Simulation summary

r2SCAN+rVV10 with HSE06 band edges run on LaCu2(0001)/YOF(0001) stack (remark: this method failed a lab check: a barrier's change between two metals on one substrate) finished: electron barrier = 2.80 eV, hole barrier = 3.86 eV
r2SCAN with HSE06 band edges run on 4H-SiC(0001)/YZn3 interface (remark: this method failed its lab check) finished: electron barrier = 1.17 eV, hole barrier = 1.97 eV